First-principles data

Crystal	System	Method	Remark	Result
O vacancy with added 2 F near the interface of Al-doped HfO2/SiO2 on Si(001)	0.5 Å into the amorphous SiO2 from interface 2, the first interface of SiO2 with HfO2	HSE	one site in one model; not checked against measurements	binding energy of 2 F relative to free atoms (positive = bound), in charge state 0 before and after 10.01 eV; dissociation energy into 2 free F atoms, Fermi level at the VBM of Si 10.01 eV; binding energy vs. 2 free F atoms (bound if > 0), Fermi energy at the centre of the Si gap 10.01 eV; binding energy relative to 2 free F atoms (positive if bound), Fermi level at the CBM of Si 10.01 eV
O vacancy with added 2 F near the interface of SiO2 on relaxed Si0.5Ge0.5(001)	within non-crystalline SiO$_2$, 0.0 Å from interface no. 1	r²SCAN	one site in one model; not checked against measurements	binding energy of 2 F relative to free atoms (positive = bound), in charge state 0 before and after 10.03 eV; E$_b$ relative to 2 isolated F atoms (E$_b$ > 0 if bound), E$_F$ at the valence band maximum of Si$_{0.5}$Ge$_{0.5}$ 10.03 eV; energy to remove 2 F atoms to the free-atom limit, Fermi level at the Si$_{0.5}$Ge$_{0.5}$ midgap 10.03 eV; E$_{bind}$ (positive = bound) referenced to 2 F atoms in vacuum, E$_F$ = E$_C$ of Si$_{0.5}$Ge$_{0.5}$ 10.03 eV
V_O with 2 added F near the a-HfO$_2$/a-InGaZnO$_4$ interface	within non-crystalline InGaZnO$_4$, 2.0 Å from interface no. 2	HSE	one site in one model; not checked against measurements	binding energy of 2 F relative to free atoms (positive = bound), in charge state 0 before and after 8.93 eV
O vacancy with added 2 F near the interface of SiO2 on Si0.75Ge0.25(001) strained to Si	0.3 Å from interface 1 on the Si$_{0.75}$Ge$_{0.25}$ side	HISS	one site in one model; includes a wider rearrangement of the stack; not checked against measurements	binding energy of 2 F relative to free atoms (positive = bound), in charge state 0 before and after 9.91 eV; E$_b$ relative to 2 isolated F atoms (E$_b$ > 0 if bound), E$_F$ at the valence band maximum of Si$_{0.75}$Ge$_{0.25}$ 9.91 eV; energy to remove 2 F atoms to the free-atom limit, Fermi level at the Si$_{0.75}$Ge$_{0.25}$ midgap 9.91 eV; E$_{bind}$ (positive = bound) referenced to 2 F atoms in vacuum, E$_F$ = E$_C$ of Si$_{0.75}$Ge$_{0.25}$ 9.91 eV